DFT results

Crystal  Symmetry  System  Theory  Remark  Result
calcium zirconate (010) surface  Cmcm  thickness t = 20.7 Å  r2SCAN meta-GGA  -  specific surface energy 1.71 J/m²
galena (lead(II) sulfide)  -  Se<sub>Pb</sub>, 1 in every 16 substituted  DFT (PBEsol)  doubtful: the moment doesn't fit the electron count, so bands are partly filled on this k-mesh  calculated ε(lowest unoccupied) − ε(highest occupied) 0.000 eV
RbP<sub>2</sub>H<sub>3</sub>O<sub>6</sub>  P-1  Si<sub>P</sub> (site 2 of 2), 1 in every 4 substituted  DFT (PBEsol)  -  net spin magnetisation per cell 1 Bohr magnetons; largest single-site spin moment (m<sub>max</sub>) 0.103 Bohr magnetons
CuPtSb  F-43m  neutral Pt vacancy, 24-atom cell, from the pure elements  vdW-DF-C09  doubtful: it includes the strain energy of another functional's geometry  defect formation enthalpy ΔH<sub>f</sub> 0.94 eV
V<sub>3</sub>Mo<sub>2</sub>  R-3m  -  PET-MAD-S 1.6 (machine-learned potential)  -  stiffness matrix element C44 76.33 GPa; Poisson's ratio (Voigt–Reuss–Hill average) 0.330; longitudinal wave velocity of the polycrystalline aggregate 5.768 km s⁻¹; transverse sound velocity v<sub>t</sub> of the polycrystalline aggregate 2.907 km s⁻¹; Debye temperature Θ<sub>D</sub> from the average sound velocity 400.1 K
TaRu2Rh  P4/mmm  -  r2SCAN meta-GGA  -  a 3.854 angstrom; unit cell dimension c 3.898 angstrom
La5In2As  I4/mcm  Sb substituting for As, 1 in 4  DFT-LDA  -  density of states N(E) averaged over approximately E<sub>F</sub> ± 0.4 eV 1.014 states/eV per atom
LaHBr<sub>2</sub>  P6<sub>3</sub>/mmc  2D sheet, 1L  vdW-DF2  -  valence band maximum below the vacuum level 7.43 eV